Calculations on Cd3HgS3Se (Pm, monoclinic) (uniaxial [001] strain of -1.5%) with PBE+D3 yield a calculated electronic band gap of 0.62 eV. Calculations on Rb2Ni3S4 (Fmmm, orthorhombic) (uniaxial [010] strain of -1.5%) with LAK yield a calculated electronic band gap of 1.21 eV.